First-principles data

MgZnSi₂N₄ (P2₁), neutral N-site vacancy (site 1 of 4), 32-site supercell, all Δμ = 0 relative to the elemental phases
functional: r2SCAN meta-GGA
remark: doubtful: it includes the strain energy of another functional's geometry
E_form: 5.8 eV

Ge₂Si₅C (Pmm2), neutral Si-site vacancy (site 3 of 3), 32-site supercell, all Δμ = 0 relative to the elemental phases
functional: MACE-MPA-0 (machine-learned potential)
E_form: 1.2 eV

GaAl₂N₃ (P3̄m1), neutral Al-on-N antisite defect (next to 6 Al), 24-site supercell, all Δμ = 0 relative to the elemental phases
functional: DFT (PBEsol)
E_form: 14.4 eV

NiAs-type palladium monoantimonide, neutral Sb-on-Pd antisite defect, Sb-rich limit, 32-atom supercell
functional: r2SCAN meta-GGA
remark: doubtful: it includes the strain energy of another functional's geometry
E_form: 1.7 eV

WMoC₂ (Pmm2), neutral C-site vacancy (next to 4 Mo and 2 W), 32-site supercell, all Δμ = 0 relative to the elemental phases
functional: PET-MAD-S 1.6 (machine-learned potential)
E_form: 2.0 eV

ScRu₂ (P6₃/mmc), neutral Ru-site vacancy (site 2 of 2), Ru-rich limit, 36-atom supercell
functional: r2SCAN meta-GGA
remark: doubtful: it includes the strain energy of another functional's geometry
E_form: 2.7 eV

SnGa₄Se₇ (Pc), neutral Sn-on-Se antisite defect (site 6 of 7), 24-site supercell, all Δμ = 0 relative to the elemental phases
functional: DFT (PBEsol)
E_form: 1.9 eV

Nb₂CAs MAX phase (P6₃/mmc), neutral C-site vacancy, 32-site supercell, all Δμ = 0 relative to the elemental phases
functional: MACE-MPA-0 (machine-learned potential)
E_form: 1.4 eV

Na₃Cl₂Br (I4/mmm), neutral Cl-site vacancy, 30-site supercell, all Δμ = 0 relative to the elemental phases
functional: rSCAN
remark: doubtful: it includes the strain energy of another functional's geometry
E_form: 4.9 eV

MoSSe (P-6m2), neutral Mo vacancy (next to 6 Se), 24-atom cell, from the pure elements
functional: MACE-MPA-0 (machine-learned potential)
remark: doubtful: it includes the strain energy of another functional's geometry
E_form: 3.9 eV

CoNi₃Si₄ (Pm), neutral Ni-site vacancy (site 2 of 3), 32-site supercell, all Δμ = 0 relative to the elemental phases
functional: r2SCAN meta-GGA
remark: doubtful: it includes the strain energy of another functional's geometry
E_form: 2.1 eV

Pb₃SSeTe (P3m1), neutral Se-on-Pb antisite defect (next to 3 S and 3 Se), 24-site supercell, all Δμ = 0 relative to the elemental phases
functional: r2SCAN meta-GGA
E_form: 2.5 eV

WSSe (P6̄m2), neutral W-on-S antisite defect, 24-site supercell, all Δμ = 0 relative to the elemental phases
functional: rev-vdW-DF2
E_form: 6.4 eV

FeCo₂Ni (P3m1), neutral Co-site vacancy (next to 9 Co and 3 Fe), 36-site supercell, all Δμ = 0 relative to the elemental phases
functional: r2SCAN meta-GGA
E_form: 2.0 eV

ScCu₂InO₄ (P2/m), neutral In-on-Cu antisite defect (site 2 of 2), 32-site supercell, all Δμ = 0 relative to the elemental phases
functional: DFT (PBE)
E_form: 0.5 eV

MgAg (R3̄m), neutral Ag-on-Mg antisite defect, Mg-rich limit, 32-atom supercell
functional: DFT (PBEsol)
E_form: 0.0 eV

IrNiSi₂ (Pmn2₁), neutral interstitial H atom, 32-site supercell, all Δμ = 0 relative to the elemental phases
functional: DFT (PBE)
E_form: 0.7 eV

MgCdZnTe3 (P3m1), neutral Zn-on-Cd antisite, 24-atom cell, from the pure elements
functional: PET-OMAD-S (machine-learned potential)
E_form: 0.0 eV

InGa₂NAs₂ (P3m1), neutral interstitial O atom, 24-site supercell, all Δμ = 0 relative to the elemental phases
functional: DFT (PBE)
remark: doubtful: it includes the strain energy of another functional's geometry
E_form: -0.1 eV

ZrTiN₂ (R3̄m), neutral Ti-site vacancy, 28-site supercell, all Δμ = 0 relative to the elemental phases
functional: r2SCAN meta-GGA
E_form: 2.8 eV

Ti₂Mo₂CN (I4̄m2), neutral N-site vacancy, 30-site supercell, all Δμ = 0 relative to the elemental phases
functional: r2SCAN meta-GGA
remark: doubtful: it includes the strain energy of another functional's geometry
E_form: 3.0 eV

InAl₃N₄ (Cm), neutral Al-site vacancy (site 2 of 3), 32-site supercell, all Δμ = 0 relative to the elemental phases
functional: DFT (PBE)
remark: doubtful: it includes the strain energy of another functional's geometry
E_form: 8.5 eV

Mg3ZnO4 (Pm), neutral O vacancy (site 3 of 4), 32-atom cell, from the pure elements
functional: WC
remark: doubtful: it includes the strain energy of another functional's geometry
E_form: 6.1 eV

ZnSiO3 (Cm), neutral Si vacancy (4-fold site), 30-atom cell, from the pure elements
functional: MACE-MPA-0 (machine-learned potential)
E_form: 9.2 eV

BiSbSeTe₂ (Cm), neutral Sb-site vacancy (site 1 of 2), 30-site supercell, all Δμ = 0 relative to the elemental phases
functional: r²SCAN+D3(BJ)
E_form: 1.8 eV

Ge₃Si₂C (Cm), neutral Ge-on-Si antisite defect (next to 2 C), 36-site supercell, all Δμ = 0 relative to the elemental phases
functional: DFT (PBEsol)
E_form: 0.2 eV

Sn₂PtS₆ (P3̄m1), neutral Sn-on-Pt antisite defect, 36-site supercell, all Δμ = 0 relative to the elemental phases
functional: PBE+D3(BJ)
E_form: -0.4 eV

B2 caesium chloride, neutral Cs-site vacancy, Cl-rich limit, 32-atom supercell
functional: SevenNet-l3i5 (machine-learned potential)
E_form: -0.7 eV

AlBN₂ (P3m1), neutral N-site vacancy (next to 1 Al and 3 B), 36-site supercell, all Δμ = 0 relative to the elemental phases
functional: DFT (PBEsol)
E_form: 4.9 eV

Zr₃TiN₄ (P4/mmm), neutral Ti-site vacancy, referenced to the elemental phases, 32 atoms per supercell, biaxial ε_∥ = +0.75% in (001)
functional: r²SCAN+SOC
remark: doubtful: it includes the strain energy of another functional's geometry
E_form: 2.1 eV

MoRuN₂ (P6₃/mmc), neutral N-site vacancy, 32-site supercell, all Δμ = 0 relative to the elemental phases
functional: DFT-LDA
remark: doubtful: it includes the strain energy of another functional's geometry
E_form: 1.2 eV

TaNb₅N₆ (Pmm2), neutral Nb-site vacancy (site 1 of 3), 24-site supercell, all Δμ = 0 relative to the elemental phases
functional: DFT (PBE)
E_form: 3.7 eV